Compound  Symmetry  System  Theory  Result
RhV8  I4/mmm, tetragonal  Ti_V center (next to 8 V), substituted fraction x = 1/24  r2SCAN  cell length a 8.949 Å; lattice constant c 2.995 Å; mean distance between the dopant and its 8 nearest neighbours 2.640 Å; per-atom volume change ΔV/V_0 0.924 %
ordered GaP0.75As0.25  P2221, orthorhombic  -  r2SCAN  cell length a 5.505 Å; lattice constant b 11.01 Å; lattice constant c 5.504 Å